First-principles data

low-density a-InGaZnO4 (ρ = 5.53 g/cm³), O atom (bonded to 3 In and 1 Zn; 3.28 Å from the defect) at interstitial H (charge +1; as a hydroxyl; nearest metals Zn at 2.5 Å, In at 2.6 Å, In at 2.6 Å, In at 2.7 Å and Ga at 2.9 Å) by HSE06 on r2SCAN geometries (remark: such values missed their lab check; a learned potential made the glass) → ¹⁷O quadrupolar coupling constant C_Q 3.78 MHz
the gas-phase reaction AlF3(OH2) → AlF3 + H2O by ωB97M(2)//PBE0-D3(BJ) (remark: this method missed its lab check) → bond-breaking enthalpy at 298 K 121.2 kJ mol⁻¹
Cl substituting for Ti at the metastable form of the coincidence interface of C54 TiSi2(001) with N-terminated TiN(111), 1 solute per 1.38 nm², 7:19 surface-cell coincidence, twist 4.2°, TiN strain -3.1% and -3.6%, axes set so that a < b < c by DFT-r2SCAN (remark: not checked against measurements; an idealized interface, with no sites tried inside the TiN; the clean interface may be only metastable; the fracture surfaces are metastable; the host has moments that may be an artifact; the conductor would break within itself first) → E_seg,FS (substitutional site in bulk TiSi2, solute on the TiSi2 fracture surface, negative if favourable) -8.17 eV
CO adsorbed on Rh(111) precovered with 4.0 CHC per nm², 1.01 nm² cell by rev-vdW-DF2 (remark: the surface itself rearranges) → net charge of the adsorbed species by Bader analysis -0.36 e, change in surface work function after adsorption 0.38 eV, upper end of the adsorbate's harmonic vibrational spectrum 1725 cm-1
OH-terminated amorphous Ta2O5 (4.7 OH nm⁻²), etch step *Ta + *OH + HF(g) → *Ta-F + H2O(g) (HF turning OH into H2O), at a site with one Ta that starts bonded to O at 1.88, O at 1.93, O at 1.98, O at 2.01, O at 2.02 and O at 2.14 Å, 1.27 nm² cell by HSE06-D3(BJ)//r2SCAN+rVV10 (remark: not checked against measurements; a higher saddle may lie on the way; one patch of a glass that a learned potential made; the saddle covers only a later part of the step; the saddle covers only part of the step; the surface is metastable, as it has a lower form) → energy barrier for the back reaction from the adsorbed product complex 0.31 eV
monoclinic HfO2(001) with a bridging hydroxyl coverage of 7.6 OH/nm², reaction O-H* + O-HfCl3* → (O)2HfCl2* + HCl (later ligand exchange; following O-H* + HfCl4 → O-HfCl3* + HCl; the grafted Hf is bonded to two O and one OH of the surface; one surface proton has also moved), surface supercell of 1.06 nm² by transition-state theory on RPBE//r2SCAN+rVV10 (remark: r2SCAN+rVV10 missed its lab check on barriers; may be largely strain; the products lie above the transition state; the saddle may be that of another motion) → log10 of k in 1/s for the activated step at a temperature of 100 °C 1.9, log10 of k in 1/s for the activated step at a temperature of 200 °C 4.4, log10 of k in 1/s for the activated step at a temperature of 300 °C 6.1, log10 of k in 1/s for the activated step at a temperature of 400 °C 7.2
diamond cubic Si in Fd-3m, defect pair of substitutional Zn and a Ni interstitial (Zn_{Si}–Ni_{i}), net spin moment: 2 μB for charge 0, 1 μB for charge -1 by HISS (remark: the spin is unsure; such values missed their lab check) → lattice relaxation energy in charge state 0, starting from the relaxed structure of charge state -1 0.13 eV, SHR in charge state 0, from the geometry of charge state -1 7.6, accepting-mode phonon energy ħΩ for charge state 0, along the 0/-1 configuration coordinate 17 meV, lattice relaxation energy in charge state -1, starting from the relaxed structure of charge state 0 0.13 eV, SHR in charge state -1, from the geometry of charge state 0 7.1, accepting-mode phonon energy ħΩ for charge state -1, along the 0/-1 configuration coordinate 18 meV
InCl(OH2)(g) dissociating to InCl(g) and H2O(g) by CCSD(T)//ωB97X-D3(BJ) (remark: not checked against measurements) → bond dissociation energy at 0 K 0.34 eV
pristine GaN(10-10) after adsorption of 2.0 HF/nm², cell area 0.99 nm² by r2SCAN+rVV10 (remark: from a provisional projection) → initial-state average ICOHP of the back bonds to N left unbroken, for surface Ga that gains 1 added F neighbors -6.69 eV, ⟨ICOHP⟩ of intact Ga–N backbonds, after modification, surface Ga with 1 added F -5.62 eV
wurtzite-type GaN with strontium substituted on 8.33% and tin on 8.33% of the cation sites, 0 GPa, Ga40Sr4Sn4N48 quasirandom supercell, single configuration by DFT-PBEsol (remark: the same calculation in HSE06 missed its lab check) → calculated electronic band gap (counting any defect levels) 0.84 eV
amorphous ternary oxide containing gallium and zinc in a mole ratio of 2 to 1, O atom (neighbours Ga at 1.85 Å (which has 4 O), Ga at 1.88 Å (3 O), Zn at 1.98 Å (4 O); 2.8 Å from the defect) at an O vacancy (charge +1; the missing O was bonded to 3 Ga; nearest metals Ga at 1.6 Å, Ga at 1.9 Å, Ga at 2.1 Å, Zn at 3.2 Å and Ga at 3.2 Å) by HSE06 on r2SCAN geometries (remark: not checked against measurements; a learned potential made the glass; this form is never the stable one in HSE06) → ¹⁷O isotropic hyperfine coupling constant -60.9 MHz, smallest-magnitude ¹⁷O A-tensor principal component -46.4 MHz, intermediate-magnitude ¹⁷O A-tensor principal component -46.9 MHz, largest-magnitude ¹⁷O A-tensor principal component -89.4 MHz
hydrolytic cleavage of the silicon–germanium bond of the SiGe model compound Si(GeH3)3-GeH3 by H2O in an aqueous medium, in neat water with 3 additional explicit waters, direct route without adduct formation by ωB97M-V/SMD//B3LYP-D4 (remark: this method missed its lab check; the change with temperature is unreliable; rough, as its top isn't a saddle; ωB97M-V's barriers for Ge and SiGe are far above those from measured etch rates) → activation free energy at 80 °C (largest rise from the reactants or any earlier minimum) 144.6 kJ mol⁻¹, decadic logarithm of the Eyring–Polanyi rate per bond in s⁻¹ at 80 °C in neat water -8.5, activation free energy at 160 °C (largest rise from the reactants or any earlier minimum) 156.3 kJ mol⁻¹, decadic logarithm of the Eyring–Polanyi rate per bond in s⁻¹ at 160 °C in neat water -5.9
[Co(C5H10NO2S)(H2O)3]+ (solvent: water), octahedral, quartet, ligand bound by 1 amine N, 1 carboxyl O and 1 thioether S; ligand, in any protonation state: L-methioninate by B3LYP-D4/C-PCM with no outer waters → length of the O–H bond to the most positive H atom 0.971 Å, zero point energy EZP 603.7 kJ mol⁻¹, number of atoms directly bonded to the cobalt atom 6
short-circuited ZrN(111)/GaN(0001)/ZrN(111) capacitor with a wurtzite film and Zr-terminated electrodes, 8 cation planes thick, rock-salt ZrN strained to fit the film, abrupt single-domain model, at the interface that the polarization points away from by r2SCAN+rVV10 (remark: not checked against measurements) → interface distance d from the film's terminal cations to the electrode's first atomic layer 2.46 Å, buckling of the first electrode layer 0.00 Å, net Bader charge on the half of the electrode adjacent to the interface 7.11 e/nm², average Bader charge per N atom in the film's outermost N layer -1.74 e, maximum vertical offset Δz of the film's N from its outermost cations (positive toward the electrode) 0.75 Å
gaseous LuI3, name: lutetium triiodide by ωB97M-V without VV10//ωB97X-D3(BJ) → μ_tot 0.01 D
Si2ON2 in Cmc21, interstitial Pt, in the growth that favours it most, with chemical potentials relative to the elements of -0.31 eV for Pt by r2SCAN with HSE06 band edges (remark: a lower state may be missing; an unsure finite-size correction; not checked against measurements) → formation energy (charge +2, Fermi level at VBM) 0.87 eV, formation energy (charge -3, Fermi level at VBM) 20.85 eV, formation energy (charge -4, Fermi level at VBM) 26.82 eV